When an N vacancy with added F near the interface of Si3N4 on the polar faces of Al0.25Ga0.75N (1.4 Å into the Al0.25Ga0.75N from interface 1, the metal face, (0001), of Al0.25Ga0.75N against Si3N4) is calculated with DFT (r2SCAN) (remark: one site in one model; a metastable level in HSE06; the same calculation in HSE06 missed its lab check), the transition level above valence band of Al0.25Ga0.75N (+2/+1) is 2.53 eV and the transition level above valence band of Al0.25Ga0.75N (+1/0) is 1.90 eV.